| formula | symmetry | system | functional | remark | result |
|---|---|---|---|---|---|
| LaSc2In3 | P4/mmm | - | LDA (VWN) | - | calculated E_gap 0.00 eV |
| Ge7C | Imm2, orthorhombic | manganese atom occupying a germanium lattice site (Mn_{Ge}) (site 5 of 7), 1 out of 28 | r²SCAN0 | doubtful: the moment doesn't fit the electron count, so bands are partly filled on this k-mesh | calculated energy gap between occupied and unoccupied states 0.000 eV; total spin magnetic moment of the cell 3.5 μ_B; maximum atom-resolved spin moment 3.680 μ_B |
| calcium thioaluminate | I422, tetragonal | potassium atom occupying a calcium lattice site (K_{Ca}), 1 out of 4 | DFT-PBEsol | - | ΔE_sub 3.05 eV |
| SrSnS3 | R-3, rhombohedral | (11-20) surface plane, film thickness 10.2 Å | MACE-MPA-0+D3(BJ) (machine-learned potential) | - | surface energy 0.50 J/m² |
| Fe4Co | Fmmm, orthorhombic | - | optB88-vdW | - | net spin moment 2.18 μB/atom |
| BaAlGeF | P4/nmm, tetragonal | neutral copper at an interstitial site (Cu_{i}), 32-site supercell, all Δμ = 0 relative to the elemental phases | optB88-vdW | doubtful: it includes the strain energy of another functional's geometry | E_form 1.95 eV |
| HfFePtAl | F-43m | neutral Hf vacancy, 32-atom cell | v2-sregTM | - | DOS within ~0.4 eV of E_F 0.412 states/eV per atom; electron spin polarization in an energy window around E_F 30.32 %; total spin magnetic moment of the cell 12.14 μ_B; maximum atom-resolved spin moment 2.361 μ_B |
| YLuCl5F | I4mm | - | DFT-PBEsol | - | volume 31.4 Å^3/atom |
| CsRbBrI | P4/mmm, tetragonal | sulfur atom occupying a bromine lattice site (S_{Br}), 1 out of 8 | WC | - | total spin magnetic moment of the cell 1 μ_B; maximum atom-resolved spin moment 0.843 μ_B |
| FrCsTeCl6 | F-43m | - | MS2 | - | formation energy per atom -1.40 eV per atom |
| PtNiAl2 | Fm-3m | (110) surface, 8.4 Å film | DFT-r2SCAN | doubtful | DOS within ~0.2 eV of E_F 0.439 states/eV per atom |
| YSnSi | Fdd2, orthorhombic | - | PET-OMAD-S (machine-learned potential) | doubtful: the cell and its end members may not have kept one structure | YSi2–YSn2 mixing energy (I41/amd endmembers as reference) 70.75 meV atom⁻¹ |
| BeAg2SnTe2S2 | C2 | - | DFT-r2SCAN | doubtful | m_e* 0.15 m_0 |
| magnesium sulphide | P4_2/mnm, tetragonal | arsenic atom occupying a sulfur lattice site (As_{S}), 1 out of 16 | LMBJ | - | total spin magnetic moment of the cell 1 μ_B; maximum atom-resolved spin moment 0.376 μ_B |
| Mg3Y3PtCuAl | P3, trigonal | neutral platinum-on-magnesium antisite (Pt_{Mg}), 27-site supercell, all Δμ = 0 relative to the elemental phases | DFT-r2SCAN | - | E_form -1.31 eV |
| Hf3SiN | Cmcm, orthorhombic | - | DFT-r2SCAN | - | length of lattice vector a 3.397 Å; unit-cell parameter b 11.00 Å; c-axis length 8.464 Å; density ρ 12.13 g/cc; average nearest-neighbor distance 2.332 Å; minimum nearest-neighbour distance 2.209 Å |